Relaxed structures from a DFT study of these cases:
- a Si dangling bond (backed by three N) with As in place of the Si near the interface of SiO2 on Si3N4
- a Si dangling bond (backed by three N) near the interface of SiO2 on Si3N4

They can include metastable forms and reference structures, such as a clean host or a free molecule. Learned potentials proposed many of the starting structures, and made any amorphous part.

A periodic cell (AsH10N81O75Si96, charge +2), relaxed in r2SCAN:
263
Lattice="11.3 0 0 0 11.3 0 0.0291 0.0511 25.4063" pbc="T T T"
O 6.305 10.147 0.126
Si 6.876 8.627 0.225
N 1.804 6.479 0.328
Si 3.206 9.732 0.281
O 10.511 10.593 0.304
O 8.989 5.897 0.376
N 10.721 7.871 0.421
Si 9.64 2.261 0.654
O 4.985 5.948 0.802
N 4.188 8.377 0.805
O 11.079 2.966 0.945
N 1.672 9.271 0.864
Si 1.149 2.032 1.044
Si 6.11 4.817 1.066
N 3.772 11.15 1.076
N 8.297 3.093 1.249
Si 3.474 3.84 1.311
Si 5.507 10.923 1.254
Si 10.017 6.619 1.386
N 6.255 1.051 1.596
O 2.55 2.553 1.676
N 5.082 3.528 1.724
N 9.268 0.875 1.827
N 6.633 7.981 1.834
Si 1.54 6.145 1.943
Si 10.624 11.126 1.854
Si 7.771 1.595 2.035
N 11.216 5.524 1.991
N 0.666 0.899 2.214
N 2.726 4.978 2.337
N 7.105 5.284 2.427
Si 5.028 8.422 2.353
Si 1.301 9.197 2.553
Si 5.52 2.171 2.704
Si 8.037 3.889 2.748
N 10.981 9.781 2.849
N 5.195 10.068 2.785
Si 7.405 6.923 2.922
N 9.154 7.089 2.913
H 10.268 9.062 2.921
Si 3.746 11.034 2.859
N 1.487 7.553 3.072
N 7.085 2.548 3.387
Si 10.986 4.627 3.426
H 3.639 6.899 3.478
N 2.378 10.197 3.496
N 4.301 1.275 3.622
N 9.483 3.876 3.697
N 4.421 7.5 3.696
Si 0.694 1.714 3.813
N 0.882 3.443 3.75
Si 2.39 4.259 3.843
H 9.677 1.59 3.891
N 10.457 1.315 4.466
Si 9.678 6.724 4.54
N 11.175 5.995 4.646
N 6.856 7.307 4.604
N 2.43 5.683 4.739
Si 1.348 6.928 4.708
N 1.942 1.154 4.904
N 3.439 3.534 5.003
Si 3.51 1.867 5.075
Si 1.878 10.727 5.066
H 7.403 2.42 5.165
N 8.502 5.528 5.225
Si 5.253 7.194 5.154
Si 9.047 3.931 5.4
N 0.33 10.388 5.664
Si 10.283 0.297 5.766
N 8.049 2.664 5.932
N 9.277 7.775 5.86
Si 3.299 4.989 5.97
Si 7.813 6.836 5.972
N 4.855 5.697 6.06
N 1.851 7.697 6.222
N 3.061 10.117 6.221
H 10.915 4.891 6.293
N 8.923 10.667 6.273
N 10.219 4.214 6.598
N 5.086 8.305 6.569
N 4.191 1.527 6.654
Si 3.336 8.503 6.8
Si 9.318 9.078 6.905
As 4.53 11.025 6.853
N 10.745 0.848 7.291
N 2.268 5.161 7.376
N 7.009 6.543 7.435
Si 0.372 10.635 7.366
Si 7.463 2.468 7.523
Si 5.796 5.26 7.461
N 6.06 3.525 7.635
Si 1.818 6.781 7.751
N 7.721 9.145 7.767
Si 8 10.878 7.755
N 6.781 0.819 7.887
Si 6.368 8.12 7.921
N 10.766 9.293 7.958
N 1.641 0.206 8.134
Si 4.671 2.543 8.097
Si 10.23 3.795 8.239
N 0.561 3.159 8.27
N 3.187 7.668 8.323
Si 0.527 1.48 8.403
N 8.909 2.71 8.49
Si 1.952 4.06 8.64
N 4.24 10.806 8.704
N 3.246 3.057 8.865
N 4.902 5.519 8.873
N 0.583 6.95 8.943
N 8.87 11.191 9.197
Si 5.667 0.351 9.266
Si 0.239 8.605 9.312
Si 2.592 10.961 9.427
Si 4.309 6.997 9.476
N 5.63 8.128 9.498
Si 9.396 1.488 9.614
N 10.198 4.875 9.559
H 5.265 4.959 9.638
N 5.098 1.85 9.699
N 1.704 9.532 9.86
N 11.089 1.273 9.965
H 9.328 4.908 10.073
N 1.691 4.816 10.167
Si 0.233 5.738 10.211
N 6.482 10.635 10.306
Si 3.564 2.287 10.429
N 2.417 0.981 10.659
Si 8.056 11.183 10.711
N 10.907 8.689 10.896
Si 5.872 9.133 10.885
N 8.434 1.589 11.002
N 3.847 6.484 11.048
H 8.79 7.07 11.032
Si 0.643 0.86 11.394
Si 2.912 5.008 11.37
Si 1.184 9.205 11.478
N 3.669 3.47 11.707
N 11.152 6.256 11.833
Si 9.958 7.553 11.782
O 7.059 8.743 11.946
N 4.463 9.175 11.921
Si 3.764 7.635 12.341
N 0.96 10.675 12.274
N 8.715 10.762 12.25
N 2.03 7.996 12.394
Si 9.085 1.18 12.523
N 10.79 1.605 12.598
O 2.205 5.396 12.786
O 5.603 4.746 12.923
Si 1.136 6.605 12.949
Si 7.446 9.939 13.034
N 6.095 11.065 13.036
Si 4.537 3.539 13.269
N 9.609 8.169 13.333
Si 4.614 10.252 13.335
O 3.264 11.139 13.521
O 5.416 2.239 13.582
H 10.21 8.954 13.566
O 8.044 1.638 13.698
N 4.652 7.051 13.758
Si 1.707 10.749 13.817
Si 6.014 5.96 13.922
O 7.457 6.758 13.891
Si 6.507 1.144 13.979
Si 0.124 1.898 14.148
O 1.224 3.068 14.172
O 0.821 6.881 14.519
Si 8.412 7.936 14.545
O 0.896 0.554 14.626
O 3.611 3.749 14.619
O 1.533 9.409 14.665
N 7.569 9.441 14.673
N 4.847 9.544 14.906
O 10.266 2.21 15.203
O 6.198 5.153 15.323
Si 4.515 7.914 15.26
Si 2.257 3.284 15.426
O 6.38 0.526 15.485
Si 1.525 8.013 15.473
Si 6.281 10.186 15.664
O 3.045 7.612 15.837
O 9.13 7.762 15.971
O 2.433 1.858 16.231
O 5.647 7.398 16.323
O 1.527 4.353 16.451
Si 6.338 5.962 16.72
Si 10.241 1.997 16.806
O 10.512 5.784 16.822
O 0.802 8.242 16.883
O 8.745 1.549 17.145
O 0.085 0.958 17.249
Si 9.314 6.779 17.245
O 7.833 6.091 17.33
O 6.145 9.947 17.264
Si 1.691 0.893 17.371
Si 0.216 4.66 17.411
O 1.971 10.57 17.471
O 10.586 3.36 17.567
O 5.464 5.136 17.753
Si 1.212 9.258 18.1
O 4.677 2.79 18.359
Si 7.969 1.788 18.535
O 7.274 3.252 18.575
Si 5.825 10.77 18.636
O 6.832 0.697 18.704
O 2.255 1.579 18.728
Si 5.796 3.905 18.733
O 9.678 7.501 18.662
O 11.087 9.714 18.729
O 4.368 0.159 18.763
O 0.607 5.113 18.898
Si 3.823 1.646 19.127
O 2.088 8.398 19.186
Si 9.979 8.847 19.538
O 9.053 1.499 19.693
O 8.558 9.573 19.769
O 6.026 9.838 19.952
O 5.731 4.603 20.184
O 3.839 6.56 20.201
Si 0.739 4.978 20.501
Si 2.508 7.468 20.468
O 3.928 2.117 20.668
O 1.831 3.805 20.733
O 1.32 6.443 20.941
Si 7.373 9.845 20.857
O 10.614 8.748 21.044
Si 4.835 5.606 21.078
Si 8.965 0.997 21.227
O 10.65 4.556 21.291
Si 3.135 3.243 21.506
O 7.668 11.328 21.493
O 10.241 0.076 21.6
O 2.891 8.461 21.706
O 8.947 2.415 22.022
O 3.98 4.551 21.977
O 5.795 6.526 21.98
O 7.281 8.714 22.02
Si 10.838 9.969 22.114
Si 10.033 3.551 22.443
O 1.115 10.276 22.364
O 2.665 2.453 22.816
Si 6.817 7.4 22.859
Si 2.187 9.213 22.935
O 11.269 2.669 22.988
O 8.101 6.491 23.281
O 10.122 9.463 23.478
Si 1.395 2.925 23.655
O 9.331 4.313 23.708
O 1.436 4.609 23.747
O 1.275 8.149 23.772
O 3.675 6.551 23.989
O 3.22 9.828 24.047
Si 8.33 5.359 24.425
N 6.118 7.782 24.391
Si 2.537 5.502 24.548
H 9.565 1.791 24.704
O 1.488 1.875 24.899
O 6.908 4.778 25.016
Si 4.7 7.172 25.113
Si 9.961 9.272 25.06
O 3.361 4.248 25.175
Si 1.074 7.991 25.356
O 8.451 8.892 25.377

A periodic cell (AsH10N81O75Si96, charge +2), relaxed in r2SCAN:
263
Lattice="11.3 0 0 0 11.3 0 0.0291 0.0511 25.4063" pbc="T T T"
O 6.329 10.143 0.102
Si 6.896 8.62 0.21
N 1.816 6.468 0.311
Si 3.234 9.737 0.262
O 10.533 10.592 0.315
O 9.014 5.902 0.361
N 10.747 7.872 0.417
Si 9.669 2.265 0.665
O 5.002 5.939 0.785
N 4.207 8.376 0.785
N 1.695 9.268 0.837
O 11.116 2.959 0.948
Si 1.184 2.026 1.042
Si 6.141 4.821 1.06
N 3.799 11.155 1.054
Si 5.539 10.919 1.235
N 8.332 3.1 1.263
Si 3.503 3.84 1.297
Si 10.033 6.621 1.383
N 6.295 1.046 1.585
O 2.582 2.551 1.673
N 5.11 3.527 1.707
N 9.302 0.881 1.835
N 6.649 7.97 1.809
Si 1.552 6.133 1.927
Si 10.649 11.129 1.864
Si 7.806 1.598 2.043
N 11.231 5.515 1.988
N 0.705 0.896 2.223
N 2.751 4.978 2.322
Si 5.053 8.424 2.334
N 7.129 5.289 2.419
Si 1.321 9.173 2.517
Si 5.554 2.172 2.679
Si 8.063 3.9 2.764
N 5.236 10.064 2.768
Si 3.792 11.014 2.83
Si 7.419 6.933 2.923
N 9.176 7.109 2.89
H 10.3 9.06 2.923
N 11.017 9.778 2.853
N 1.506 7.541 3.054
N 7.104 2.55 3.387
Si 11.007 4.624 3.432
H 3.656 6.895 3.448
N 2.414 10.167 3.461
N 4.332 1.27 3.596
N 9.518 3.853 3.711
N 4.418 7.515 3.675
Si 0.721 1.721 3.807
N 0.914 3.44 3.75
Si 2.421 4.26 3.827
H 9.723 1.774 4.024
N 10.496 1.31 4.475
Si 9.679 6.717 4.519
N 11.187 6.003 4.641
N 6.854 7.378 4.572
N 2.439 5.67 4.735
Si 1.367 6.924 4.697
N 1.978 1.128 4.911
Si 3.545 1.871 5.012
N 3.48 3.531 4.982
Si 1.87 10.695 4.982
H 7.437 2.448 5.143
N 8.471 5.545 5.13
Si 5.27 7.24 5.131
Si 9.055 4 5.42
N 0.351 10.382 5.662
Si 10.304 0.307 5.771
N 9.284 7.781 5.839
N 8.072 2.691 5.922
Si 7.805 6.838 5.912
Si 3.329 4.997 5.959
N 4.873 5.707 6.039
N 1.897 7.711 6.202
N 3.066 10.147 6.196
H 10.898 4.938 6.33
N 8.951 10.692 6.288
N 5.107 8.345 6.534
N 10.219 4.239 6.616
N 4.137 1.593 6.716
Si 3.409 8.494 6.802
Si 9.29 9.072 6.883
As 3.418 0.126 7.317
N 10.839 0.81 7.311
N 2.307 5.168 7.389
Si 5.813 5.299 7.432
N 7.022 6.567 7.401
Si 0.359 10.574 7.359
Si 7.48 2.459 7.498
N 6.086 3.55 7.638
Si 1.836 6.798 7.742
N 7.713 9.161 7.741
Si 7.985 10.887 7.745
N 6.758 0.828 7.844
Si 6.346 8.143 7.859
N 10.766 9.264 7.964
N 1.748 0.185 8.188
Si 4.719 2.644 8.185
Si 10.251 3.784 8.22
N 0.603 3.152 8.284
N 3.18 7.701 8.332
Si 0.534 1.51 8.442
N 8.941 2.67 8.47
Si 1.965 4.076 8.655
N 4.128 10.842 8.829
N 3.247 3.054 8.923
N 4.924 5.532 8.864
N 0.589 6.935 8.952
Si 5.684 0.377 9.204
N 8.864 11.173 9.187
Si 0.191 8.562 9.336
Si 4.306 7.011 9.459
N 5.614 8.156 9.462
Si 9.399 1.456 9.604
N 10.215 4.833 9.574
H 5.355 5.034 9.639
N 5.11 1.854 9.725
Si 2.549 10.914 9.721
N 1.619 9.53 9.934
N 11.108 1.202 9.974
H 9.35 4.837 10.096
N 1.701 4.819 10.184
Si 0.231 5.716 10.224
N 6.452 10.644 10.268
Si 3.573 2.299 10.483
Si 8.038 11.177 10.688
N 2.396 0.997 10.779
N 10.827 8.644 10.907
Si 5.843 9.144 10.858
N 8.436 1.585 10.988
N 3.844 6.502 11.039
H 8.736 6.976 11.089
Si 2.921 5.025 11.376
Si 0.583 0.857 11.46
Si 1.075 9.173 11.538
N 3.672 3.484 11.735
Si 9.912 7.488 11.806
N 11.136 6.219 11.853
O 7.015 8.753 11.934
N 4.417 9.202 11.893
N 8.673 10.762 12.243
Si 3.732 7.65 12.33
N 0.888 10.657 12.314
N 1.988 7.987 12.407
Si 9.044 1.177 12.522
N 10.747 1.614 12.621
O 2.215 5.401 12.796
O 5.586 4.758 12.934
Si 1.117 6.582 12.966
Si 7.404 9.943 13.027
N 6.057 11.076 13.028
Si 4.523 3.557 13.3
N 9.584 8.152 13.341
Si 4.577 10.261 13.334
H 10.174 8.955 13.54
O 3.215 11.131 13.525
O 5.389 2.249 13.606
O 8.012 1.642 13.696
N 4.631 7.074 13.746
Si 1.663 10.739 13.846
Si 5.99 5.979 13.924
O 7.434 6.769 13.894
Si 6.477 1.146 13.986
Si 0.095 1.906 14.172
O 1.213 3.06 14.171
O 0.799 6.857 14.535
O 0.855 0.553 14.646
O 3.59 3.764 14.643
Si 8.388 7.945 14.554
O 1.49 9.397 14.684
N 7.54 9.448 14.666
N 4.816 9.556 14.904
O 10.247 2.238 15.226
O 6.17 5.169 15.323
Si 4.488 7.924 15.255
Si 2.234 3.283 15.438
O 6.357 0.526 15.488
Si 1.498 7.995 15.486
Si 6.255 10.186 15.666
O 3.023 7.607 15.834
O 9.101 7.771 15.983
O 2.413 1.855 16.235
O 5.62 7.409 16.319
O 1.489 4.346 16.454
Si 6.308 5.973 16.724
Si 10.222 2.001 16.829
O 10.474 5.777 16.828
O 0.785 8.223 16.899
O 8.729 1.537 17.149
O 0.07 0.962 17.259
O 7.801 6.103 17.338
Si 9.285 6.782 17.254
O 6.129 9.944 17.264
Si 1.675 0.888 17.378
Si 0.186 4.662 17.424
O 1.953 10.564 17.465
O 10.56 3.36 17.601
O 5.434 5.137 17.749
Si 1.204 9.251 18.106
O 4.662 2.783 18.342
Si 7.949 1.785 18.537
O 7.256 3.25 18.553
Si 5.811 10.764 18.641
O 6.813 0.697 18.707
O 2.244 1.571 18.733
Si 5.778 3.9 18.721
O 9.66 7.502 18.668
O 11.081 9.71 18.734
O 4.353 0.15 18.76
O 0.598 5.127 18.9
Si 3.815 1.64 19.122
O 2.092 8.395 19.183
Si 9.969 8.847 19.542
O 9.034 1.504 19.694
O 8.552 9.584 19.76
O 6.02 9.836 19.956
O 5.725 4.592 20.173
O 3.846 6.555 20.193
Si 0.747 4.979 20.502
Si 2.518 7.465 20.465
O 3.937 2.117 20.659
O 1.844 3.808 20.717
O 1.33 6.443 20.943
Si 7.372 9.846 20.856
O 10.601 8.743 21.047
Si 4.841 5.602 21.073
Si 8.964 0.995 21.228
O 10.663 4.548 21.292
Si 3.143 3.243 21.499
O 7.667 11.327 21.496
O 10.243 0.072 21.586
O 2.91 8.463 21.693
O 8.958 2.41 22.026
O 3.987 4.548 21.975
O 5.811 6.519 21.964
O 7.295 8.707 22.009
Si 10.845 9.969 22.11
O 1.126 10.272 22.34
Si 10.05 3.542 22.446
O 2.673 2.444 22.802
Si 6.834 7.39 22.849
Si 2.202 9.216 22.92
O 11.285 2.656 22.985
O 8.119 6.48 23.263
O 10.146 9.475 23.483
Si 1.411 2.916 23.653
O 9.356 4.309 23.707
O 1.453 4.6 23.733
O 1.293 8.145 23.752
O 3.693 6.545 23.976
O 3.235 9.835 24.027
Si 8.352 5.358 24.418
N 6.136 7.774 24.375
Si 2.555 5.494 24.534
H 9.591 1.797 24.713
O 1.515 1.866 24.896
O 6.934 4.774 25.008
Si 4.719 7.168 25.101
Si 9.984 9.274 25.065
O 3.376 4.237 25.16
Si 1.094 7.984 25.336
O 8.473 8.886 25.364

A periodic cell (AsH10N81O75Si96), relaxed in r2SCAN:
263
Lattice="11.3 0 0 0 11.3 0 0.0291 0.0511 25.4063" pbc="T T T"
O 6.299 10.154 0.134
Si 6.867 8.634 0.237
N 1.791 6.479 0.337
Si 3.208 9.739 0.301
O 10.499 10.597 0.311
O 8.996 5.903 0.363
N 10.713 7.871 0.418
Si 9.625 2.264 0.679
O 4.989 5.936 0.787
N 4.182 8.375 0.81
O 11.078 2.957 0.929
N 1.668 9.275 0.868
Si 1.148 2.025 1.05
Si 6.12 4.811 1.078
N 3.771 11.158 1.077
N 8.296 3.11 1.284
Si 3.473 3.839 1.319
Si 5.504 10.926 1.276
Si 10.006 6.623 1.403
N 6.26 1.053 1.612
O 2.553 2.546 1.664
N 5.083 3.525 1.722
N 9.256 0.877 1.817
N 6.625 7.978 1.826
Si 10.614 11.134 1.874
N 11.202 5.514 1.994
Si 1.524 6.141 1.959
Si 7.77 1.607 2.07
N 0.67 0.89 2.209
N 2.713 4.972 2.332
N 7.105 5.294 2.427
Si 5.026 8.428 2.37
Si 1.297 9.2 2.568
Si 5.513 2.17 2.723
Si 8.033 3.905 2.798
N 10.974 9.777 2.844
N 5.199 10.069 2.795
Si 7.391 6.936 2.949
N 9.148 7.115 2.895
H 10.261 9.06 2.941
Si 3.747 11.032 2.872
N 1.472 7.551 3.074
N 7.071 2.558 3.41
Si 10.979 4.617 3.445
H 3.612 6.911 3.478
N 2.376 10.196 3.498
N 4.299 1.273 3.63
N 0.878 3.429 3.737
N 9.491 3.848 3.729
N 4.403 7.499 3.69
Si 0.704 1.698 3.826
Si 2.381 4.251 3.847
H 9.714 1.849 4.084
N 10.461 1.278 4.445
Si 9.655 6.717 4.531
N 11.159 5.994 4.636
N 6.826 7.387 4.584
N 2.417 5.677 4.733
Si 1.336 6.922 4.726
N 1.953 1.145 4.904
N 3.433 3.531 4.987
Si 3.516 1.868 5.106
N 8.435 5.548 5.112
Si 1.896 10.717 5.094
H 7.416 2.455 5.202
Si 5.243 7.218 5.16
Si 9.033 4.013 5.452
N 0.328 10.396 5.66
Si 10.284 0.298 5.775
N 9.269 7.769 5.85
Si 7.787 6.839 5.924
N 8.072 2.697 5.956
Si 3.309 4.989 5.961
N 4.866 5.676 6.029
N 1.837 7.689 6.225
N 3.07 10.108 6.221
N 8.921 10.669 6.272
H 10.855 4.993 6.369
N 5.067 8.293 6.565
N 4.205 1.549 6.661
N 10.177 4.293 6.651
Si 3.339 8.504 6.807
As 4.625 11.008 6.781
Si 9.302 9.072 6.896
N 10.742 0.841 7.306
N 2.28 5.155 7.373
Si 5.798 5.261 7.437
N 7.008 6.546 7.402
Si 0.369 10.628 7.367
Si 7.479 2.479 7.548
N 6.076 3.535 7.652
Si 1.823 6.774 7.749
N 7.704 9.152 7.754
Si 7.997 10.885 7.755
N 6.8 0.85 7.908
Si 6.34 8.125 7.871
N 10.767 9.277 7.948
N 1.645 0.197 8.126
Si 4.684 2.534 8.082
Si 10.261 3.781 8.242
N 0.594 3.143 8.267
N 3.17 7.663 8.329
Si 0.544 1.478 8.402
N 8.935 2.7 8.505
Si 1.965 4.047 8.632
N 4.256 10.808 8.692
N 3.277 3.074 8.879
N 4.91 5.527 8.857
N 0.58 6.938 8.948
N 8.889 11.163 9.193
Si 5.668 0.355 9.251
Si 0.247 8.599 9.301
Si 2.625 10.951 9.396
Si 4.304 7 9.451
N 5.627 8.129 9.478
Si 9.419 1.459 9.597
N 10.228 4.836 9.594
H 5.281 4.964 9.614
N 5.114 1.852 9.71
N 1.707 9.538 9.857
N 11.104 1.258 9.968
H 9.37 4.825 10.126
N 1.714 4.816 10.168
Si 0.249 5.724 10.21
N 6.486 10.639 10.309
Si 3.581 2.283 10.417
N 2.432 0.977 10.654
Si 8.069 11.172 10.687
N 10.913 8.685 10.893
Si 5.876 9.132 10.852
N 8.453 1.574 10.994
N 3.869 6.484 11.043
H 8.803 7.051 11.044
Si 0.673 0.852 11.368
Si 2.931 5.009 11.357
Si 1.19 9.209 11.46
N 3.683 3.466 11.714
N 11.17 6.245 11.843
Si 9.982 7.541 11.771
O 7.051 8.734 11.94
N 4.474 9.175 11.917
N 8.722 10.747 12.241
Si 3.771 7.635 12.322
N 0.967 10.671 12.277
N 2.042 8.005 12.401
Si 9.101 1.162 12.503
N 10.802 1.59 12.597
O 2.233 5.402 12.786
O 5.626 4.741 12.927
Si 1.156 6.606 12.938
Si 7.448 9.935 13.01
N 6.101 11.064 13.04
Si 4.549 3.536 13.253
N 9.631 8.161 13.329
Si 4.62 10.249 13.319
H 10.202 8.978 13.528
O 3.275 11.139 13.531
O 5.435 2.246 13.598
O 8.066 1.624 13.694
N 4.667 7.051 13.757
Si 1.714 10.745 13.805
Si 6.025 5.962 13.915
O 7.475 6.751 13.901
Si 6.526 1.142 13.969
Si 0.137 1.888 14.133
O 1.232 3.067 14.172
O 0.844 6.873 14.52
Si 8.43 7.943 14.529
O 0.919 0.556 14.634
O 3.628 3.747 14.62
O 1.54 9.419 14.681
N 7.582 9.441 14.659
N 4.855 9.547 14.903
O 10.29 2.213 15.204
Si 4.529 7.918 15.248
O 6.208 5.158 15.324
Si 2.271 3.286 15.412
O 6.401 0.529 15.484
Si 1.542 8.012 15.462
Si 6.295 10.187 15.64
O 3.062 7.617 15.841
O 9.135 7.77 15.971
O 2.447 1.867 16.237
O 5.652 7.404 16.33
O 1.539 4.354 16.447
Si 6.346 5.971 16.713
Si 10.26 2.001 16.8
O 10.515 5.782 16.819
O 0.822 8.232 16.883
O 8.762 1.558 17.144
Si 9.32 6.784 17.236
O 0.097 0.959 17.259
O 7.841 6.096 17.334
O 6.167 9.952 17.25
Si 1.705 0.893 17.363
Si 0.229 4.664 17.401
O 1.982 10.57 17.474
O 10.603 3.361 17.57
O 5.481 5.14 17.754
Si 1.224 9.253 18.094
O 4.693 2.795 18.366
Si 7.986 1.79 18.533
O 7.289 3.255 18.584
Si 5.844 10.771 18.619
O 6.848 0.703 18.699
O 2.27 1.574 18.726
Si 5.812 3.912 18.735
O 9.689 7.499 18.66
O 11.099 9.709 18.726
O 4.388 0.164 18.755
O 0.618 5.121 18.889
Si 3.836 1.647 19.125
O 2.098 8.401 19.192
Si 9.991 8.843 19.538
O 9.069 1.494 19.689
O 8.569 9.57 19.766
O 6.04 9.842 19.938
O 5.744 4.612 20.185
O 3.84 6.559 20.201
Si 0.746 4.978 20.493
Si 2.512 7.471 20.475
O 3.934 2.115 20.668
O 1.844 3.81 20.715
O 1.322 6.444 20.937
Si 7.382 9.843 20.853
O 10.62 8.745 21.045
Si 4.84 5.611 21.081
Si 8.98 0.994 21.226
O 10.656 4.552 21.275
Si 3.137 3.244 21.505
O 7.678 11.328 21.484
O 10.253 0.069 21.593
O 2.893 8.458 21.715
O 8.959 2.414 22.013
O 3.99 4.546 21.97
O 5.794 6.538 21.975
O 7.28 8.714 22.012
Si 10.847 9.963 22.125
Si 10.04 3.555 22.444
O 1.125 10.269 22.358
O 2.659 2.457 22.809
Si 6.811 7.407 22.874
O 11.28 2.678 22.979
Si 2.192 9.208 22.954
O 8.092 6.491 23.276
O 10.129 9.469 23.484
Si 1.399 2.934 23.669
O 9.328 4.328 23.685
O 1.441 4.618 23.737
O 1.272 8.149 23.779
O 3.669 6.553 23.995
O 3.221 9.83 24.055
Si 8.328 5.364 24.431
N 6.106 7.793 24.388
Si 2.531 5.508 24.568
H 9.529 1.828 24.715
O 1.49 1.876 24.896
O 6.911 4.773 25.012
Si 4.695 7.176 25.126
Si 9.957 9.276 25.075
O 3.349 4.244 25.176
O 8.438 8.892 25.341
Si 1.069 7.996 25.372
